Germanium incorporated on the silicon sublattice (next to 2 Ir, 3 Ni and 1 Pt) in monoclinic IrPtNi2Si4 (#6) (with 12.5% germanium) was studied in DFT (PBEsol), where its lattice parameter along the a axis equals 5.258 Å, its lattice parameter b equals 3.458 Å, its c-axis length equals 5.914 Å, its mean distance between the dopant and its 6 nearest neighbours equals 2.454 Å and its ΔV_atom/V_atom equals 1.200 %.
Within DFT (r2SCAN), the (10-10) surface of anti-CdI2-type Ta2C (8.0 Å thick) is found to have a surface energy per unit area of 3.88 J m⁻².
The (100) surface of monoclinic PtNiGeSi (#4) (14.6 Å thick) was studied in DFT (PBE), where its average nearest-neighbor distance ⟨d_NN⟩ equals 2.413 Å, its z_max − z_min of the slab's atomic positions equals 13.18 Å and its shortest interatomic distance d_min equals 2.357 Å.
The (11-20) surface of gray As (#166) (9.5 Å thick) was studied in DFT (PBE), where its surface energy per unit area equals 0.60 J m⁻².
In the lab, GeO2 (P43212) shows a = 4.99, c = 7.06 Å (α-cristobalite type). In the lab, GeO2 (α) shows a density of 6.239 g/cm³. tetragonal GeO2 (#96) was studied in DFT (PBEsol), where its volumetric mass density equals 3.893 g/cm³, its average nearest-neighbor distance ⟨d_NN⟩ equals 1.754 Å, its lattice parameter along the a axis equals 4.983 Å, its c-axis length equals 7.190 Å and its average distance from Ge to its 4 nearest neighbors equals 1.756 Å.
Measurements on Na3Sb (hexagonal, P63/mmc) find an electron affinity of 2.5 eV (n-type photocathode). The (0001) surface of Na3As-type Na3Sb (14.3 Å thick) was studied in PBE+D3(BJ), where its E_vac − E_CBM equals 2.26 eV.
Within DFT (PBEsol), monoclinic Hf4Zr2CN5 (#8) is found to have an electronic DOS in a window of about ±0.4 eV centered on the Fermi energy of 0.284 states/eV per atom and a mixing energy relative to Hf2ZrN3 and Hf2ZrC3 in the C2/m structure of -25.24 meV per atom.
orthorhombic Ga2AlAsNP (#20) was studied in SCAN, where its hole effective mass (harmonic mean over directions) equals 0.674 m_e.